| crystal | space group | case | method | remark | result |
|---|---|---|---|---|---|
| Ca2NiN2 | I4/mmm | +3.6% shear strain between [001] and [110] | DFT (PBEsol) | doubtful: it relaxed to a cell whose proportions differ from the given one's by over 8% | maximum atom-resolved spin moment 0.912 μ_B; E_strain 2.215 meV per atom; shearing stress 1.326 GPa |
| BaSrScFeO₆ | F4̄3m | constrained to the BaSrScTiO₆ lattice | TASK | - | maximum atom-resolved spin moment 2.930 μ_B |
| Ba₃NiO₄ | R3̄c | +0.5% (0001) biaxial strain | vdW-DF | - | maximum atom-resolved spin moment 1.258 μ_B |
| MgMn₂Cl₆ | C2/m | - | DFT (r2SCAN) | not the ground state | maximum atom-resolved spin moment 4.568 μ_B |